Computed values

Calculations on Sc₂MgO (scandium magnesium oxide) (R3̄m) with r²SCAN yield a bulk elastic modulus of 81 GPa.